Computed values

pristine Ru(0001) compared to a-SiO₂ with a surface OH density of 4.1 per nm², initial uptake of (ethylcyclopentadienyl)(pyrrolyl)ruthenium after the inhibitor aniline (100 Pa; a layer with a one-molecule gap in each cell wherever it stays), precursor supplied at 10 Pa | transition-state theory on optB88-vdW//r2SCAN+rVV10 (no better than guessing on published processes) (remark: r2SCAN+rVV10 missed its lab check on sticking probabilities; first steps on ideal surfaces, not a film's selectivity; one patch of a glass that a learned potential made; the limits are for a further step that takes 1 s or no time; the slab has a lower form; this approach missed its lab check on selectivity; uptake on Ru(0001) may be too high; uptake on SiO2 is rough) | lower limit of log10 of the uptake rate on Ru(0001) over that on SiO2 (250 °C): 0.0 | upper limit of log10 of the uptake rate on Ru(0001) over that on SiO2 (250 °C): 2.4